non-crystalline Ta₂O₅ with 4.7 surface OH groups per square nanometer, reaction O-H* + HfCp(NMe2)3 → O-Hf(C5H5)(NMe2)2* + HNMe2 (HfCp(NMe2)3 = (cyclopentadienyl)tris(dimethylamido)hafnium), 1.27 nm² supercell, gas pressure 10 Pa
functional: transition-state theory on rev-vdW-DF2//r²SCAN+rVV10
remark: this method missed its lab check on sticking probabilities; an upper limit; no saddle was found; one patch of a glass that a learned potential made; the slab has a lower form
log10 of the net rate per site in s⁻¹, ignoring competing reactions (150 °C): 4.1
log10 of the net rate per site in s⁻¹, ignoring competing reactions (250 °C): 4.1
log10 of the net rate per site in s⁻¹, ignoring competing reactions (350 °C): 4.0
log10 of the net rate per site in s⁻¹, ignoring competing reactions (450 °C): 4.0

amorphous Si₂N₂O surface terminated with 1.7 NH₂, 3.4 OH and 3.4 NH groups per nm², reaction O-H* + MoF6 → O-MoF5* + HF, 1.18 nm² supercell, gas pressure 10 Pa
functional: transition-state theory on optB88-vdW//r²SCAN+rVV10
remark: r2SCAN+rVV10 missed its lab check on sticking probabilities; includes a surface proton's move; its edge-sharing tetrahedra may be unusually reactive; one patch of a glass that a learned potential made; the slab has a lower form
log10 of the net rate per site in s⁻¹, ignoring competing reactions (150 °C): 3.4
log10 of the net rate per site in s⁻¹, ignoring competing reactions (250 °C): 2.5
log10 of the net rate per site in s⁻¹, ignoring competing reactions (350 °C): 1.9
log10 of the net rate per site in s⁻¹, ignoring competing reactions (450 °C): 1.4

OH/H-terminated Si(100)-(2×1) (one of each per dimer, all OH on the same side of the dimer row), reaction Mo(CO)6 → Mo(CO)5* + CO, 1.18 nm² supercell, gas pressure 10 Pa
functional: transition-state theory on ωB97M-V//r²SCAN+rVV10
remark: r2SCAN+rVV10 missed its lab check on sticking probabilities
log10 of the net rate per site in s⁻¹, ignoring competing reactions (150 °C): -11.0
log10 of the net rate per site in s⁻¹, ignoring competing reactions (250 °C): -9.0
log10 of the net rate per site in s⁻¹, ignoring competing reactions (350 °C): -7.6
log10 of the net rate per site in s⁻¹, ignoring competing reactions (450 °C): -6.5

non-crystalline SiO₂ with 4.1 surface OH groups per square nanometer, reaction O-[C3H9Si]* + HfCp2Me2 → O-Hf(C5H5)2Me* + [C3H9Si]Me (HfCp2Me2 = bis(cyclopentadienyl)dimethylhafnium) at a full inhibitor layer of (dimethylamino)trimethylsilane (bound by SiMe3(NMe2) + H* → SiC3H9* + C2H7N; 2.8 per nm²), 1.45 nm² supercell, gas pressure 10 Pa
functional: transition-state theory on rev-vdW-DF2//r²SCAN+rVV10
remark: not checked against measurements; a higher saddle may lie on the way; from a constrained structure, not a true saddle; one patch of a glass that a learned potential made; the slab has a lower form; with estimated vibrations
log10 of the net rate per site in s⁻¹, ignoring competing reactions (150 °C): -32.4
log10 of the net rate per site in s⁻¹, ignoring competing reactions (250 °C): -26.6
log10 of the net rate per site in s⁻¹, ignoring competing reactions (350 °C): -22.6

β-Si₃N₄(0001) surface with OH and NH densities of 6.0 and 6.0 nm⁻², respectively, reaction N-H* + Hf(NMe2)4 → N-Hf(NMe2)3* + HNMe2 (Hf(NMe2)4 = tetrakis(dimethylamido)hafnium) at a full inhibitor layer of (dimethylamino)trimethylsilane (bound by SiMe3(NMe2) + H* → SiC3H9* + C2H7N; 2.0 per nm²), less one molecule per cell,, 1.50 nm² supercell, gas pressure 10 Pa
functional: transition-state theory on r²SCAN+rVV10
remark: not checked against measurements; an unconfirmed saddle; other bonds change too; the slab has a lower form; with estimated vibrations
log10 of the net rate per site in s⁻¹, ignoring competing reactions (150 °C): -3.6
log10 of the net rate per site in s⁻¹, ignoring competing reactions (250 °C): -3.2
log10 of the net rate per site in s⁻¹, ignoring competing reactions (350 °C): -3.2

non-crystalline TiO₂ with 4.1 surface OH groups per square nanometer, reaction [C4H10O3P]H* + HfCl4 → [C4H10O3P]HfCl3* + HCl at a full inhibitor layer of butylphosphonic acid (bound by BuPO3H2 + OH* → PC4H10O3* + H2O; 3.4 per nm²), less one molecule per cell,, 1.46 nm² supercell, gas pressure 10 Pa
functional: transition-state theory on optB88-vdW//r²SCAN+rVV10
remark: not checked against measurements; an unconfirmed saddle; one patch of a glass that a learned potential made; the reference layer relaxed to a lower form; the separated products may be too high; with estimated vibrations
log10 of the net rate per site in s⁻¹, ignoring competing reactions (150 °C): 4.1
log10 of the net rate per site in s⁻¹, ignoring competing reactions (250 °C): 4.1
log10 of the net rate per site in s⁻¹, ignoring competing reactions (350 °C): 4.1

non-crystalline HfO₂ with 6.7 surface OH groups per square nanometer, reaction Si(nBu)(OH)3 → C4H11O3Si* + H* (by O-H scission; Si(nBu)(OH)3 = butyltrihydroxysilane), 1.19 nm² supercell, gas pressure 10 Pa
functional: transition-state theory on HSE06-D3(BJ)//r²SCAN+rVV10
remark: r2SCAN+rVV10 missed its lab check on sticking probabilities; one patch of a glass that a learned potential made; other bonds change too; the product can fall back, so it assumes a further step that takes 1 s; the product is barely a minimum
log10 of the net rate per site in s⁻¹, ignoring competing reactions (150 °C): -3.3
log10 of the net rate per site in s⁻¹, ignoring competing reactions (250 °C): -2.7
log10 of the net rate per site in s⁻¹, ignoring competing reactions (350 °C): -3.0
log10 of the net rate per site in s⁻¹, ignoring competing reactions (450 °C): -4.8

clean (001) surface of C54-type TiSi₂, reaction MoCl5 → MoCl4* + Cl* at a full inhibitor layer of aniline (bound by aniline → C6H6N* + H*; 4.5 per nm²), 1.57 nm² supercell, gas pressure 10 Pa
functional: transition-state theory on rev-vdW-DF2//r²SCAN+rVV10
remark: not checked against measurements; from a constrained structure, not a true saddle; its electronic state is in doubt; other bonds change too; the adsorbed precursor is ionized, so this holds only at about one per cell; the inhibitors move aside, over an unknown barrier; the product can fall back, so it assumes a further step that takes 1 s; the slab has a lower form; the top may be a constrained point on the way into the layer; with estimated vibrations
log10 of the net rate per site in s⁻¹, ignoring competing reactions (250 °C): -18.4
log10 of the net rate per site in s⁻¹, ignoring competing reactions (400 °C): -14.4
log10 of the net rate per site in s⁻¹, ignoring competing reactions (550 °C): -13.0

TiN(100) (clean surface), reaction RuO4 → RuO3* + O* at a full inhibitor layer of butanal (bound by butanal → C4H7O* + ½ H2; 5.6 per nm²), 1.78 nm² supercell, gas pressure 10 Pa
functional: transition-state theory on optB88-vdW//r²SCAN+rVV10
remark: not checked against measurements; a higher saddle may lie on the way; each molecule is taken to wait as the bound ion; from a constrained structure, not a true saddle; its electronic state is in doubt; other bonds change too; the adsorbed precursor is ionized, so this holds only at about one per cell; the inhibitors move aside, over an unknown barrier; the top may be a constrained point on the way into the layer; with estimated vibrations
log10 of the net rate per site in s⁻¹, ignoring competing reactions (150 °C): 1.1
log10 of the net rate per site in s⁻¹, ignoring competing reactions (250 °C): 1.7
log10 of the net rate per site in s⁻¹, ignoring competing reactions (350 °C): 1.5

clean W(110) surface, reaction Hf(OtBu)4 → Hf(OtBu)3* + OtBu* (Hf(OtBu)4 = tetrakis(tert-butoxo)hafnium) at a full inhibitor layer of butylphosphonic acid (bound by BuPO3H2 → PC4H10O3* + ½ H2; 5.4 per nm²), 1.48 nm² supercell, gas pressure 10 Pa
functional: transition-state theory on optB88-vdW//r²SCAN+rVV10
remark: not checked against measurements; a structure isn't fully relaxed; a surface atom is drawn up, over an unknown barrier; from a constrained structure, not a true saddle; the final products' energy is unknown; the top may be a constrained point on the way into the layer; with estimated vibrations
log10 of the net rate per site in s⁻¹, ignoring competing reactions (150 °C): -103.9
log10 of the net rate per site in s⁻¹, ignoring competing reactions (250 °C): -85.5
log10 of the net rate per site in s⁻¹, ignoring competing reactions (350 °C): -72.9

w-CoO(0001) with a bridging OH density of 5.7 × 10¹⁴ cm⁻² (Co native oxide model), reaction O-H* + hexyne → O-(hexyne·H)* (hexyne = 3-hexyne), 1.40 nm² supercell, gas pressure 10 Pa
functional: transition-state theory on rev-vdW-DF2//r²SCAN+rVV10
remark: this method missed its lab check on sticking probabilities; a lower path may exist; this method nearly closes the oxide's gap
log10 of the net rate per site in s⁻¹, ignoring competing reactions (150 °C): 1.3
log10 of the net rate per site in s⁻¹, ignoring competing reactions (250 °C): 0.7
log10 of the net rate per site in s⁻¹, ignoring competing reactions (350 °C): -0.3
log10 of the net rate per site in s⁻¹, ignoring competing reactions (450 °C): -2.1

non-crystalline Al₂O₃ with 7.2 surface OH groups per square nanometer, reaction O-H* + MoF6 → O-MoF5* + HF at a full inhibitor layer of (dimethylamino)trimethylsilane (bound by SiMe3(NMe2) + H* → SiC3H9* + C2H7N; 2.7 per nm²), less one molecule per cell,, 1.11 nm² supercell, gas pressure 10 Pa
functional: transition-state theory on rev-vdW-DF2//r²SCAN+rVV10
remark: not checked against measurements; one patch of a glass that a learned potential made; the slab has a lower form; with estimated vibrations
log10 of the net rate per site in s⁻¹, ignoring competing reactions (250 °C): 0.1
log10 of the net rate per site in s⁻¹, ignoring competing reactions (400 °C): -0.1
log10 of the net rate per site in s⁻¹, ignoring competing reactions (550 °C): -0.2